Simulation summary

## SrPbHf2S5O in Imm2
DFT-r2SCAN results
remark: doubtful: the cell and its end members may not have kept one structure
alloy formation enthalpy from the Imm2 parent compounds SrPbHf₂O₆ and SrPbHf₂S₆: 47.50 meV atom⁻¹